{"formula": "α-silicon nitride", "case": "+3.6% shear, axes [0001] and [1-100]", "xc": "GGA-PBEsol", "elastic strain energy [meV per atom]": 5.170, "shearing stress (τ) [GPa]": 4.326}
{"formula": "cubic Rb3Bi", "case": "+1.6% axial strain along [110] at fixed cross-section", "xc": "GGA-PBEsol", "elastic strain energy [meV per atom]": 0.723, "σ_uniaxial (tensile > 0) [GPa]": 0.346}